First-principles data

Crystal  System  Functional  Remark  Bader charge of F (ground state) [e]  Bader charge of F (with the core hole, counting its charge) [e]
surface-fluorinated (-111)-oriented monoclinic HfO2 (fluorine areal density 18.3 nm⁻²)  surface F atom (bonded to 2 Hf; 3.1 Å below the adsorbate-free surface's top heavy atom) beside intact adsorbed MgCp2, θ = 0.76 nm⁻²  r2SCAN on r2SCAN+rVV10 geometries  the surface is metastable, as it has a lower form; partly dissociated, with a bond stretched by over 18%; a bond of the surface opens  -0.75  -0.03